First-principles data

r2SCAN+rVV10 run on monoclinic Na2MgNi6O14 [C2, No. 5] finished: formation energy = -1.27 eV/atom